Computed values

formula & system & theory & remark & initial-state O 1s core-level binding energy shift relative to the O average in the defect-free film [eV] & ΔE$_{B}$(O 1s, initial state) with respect to the same site in the defect-free cell [eV] \\
\hline
a-InGaZnO$_{4}$ cooled at a rate of 3 × 10¹² K/s & O atom (bonded to 1 In, 1 Ga and 1 Zn; 3.83 Å from the defect) at interstitial H (charge -1; as a hydroxyl; nearest metals Ga at 2.3 Å, Zn at 2.5 Å, Zn at 2.6 Å, In at 3.0 Å and Zn at 3.1 Å) & r2SCAN & not checked against measurements; a learned potential made the glass; it may ionize in a larger cell; metals trap two of the electrons, and in HSE06 such forms are almost never as stable as charge +1; without the cell's charged background, about 0.2 eV higher per unit of positive charge; with the core hole its sign may differ & 0.19 & -0.12 \\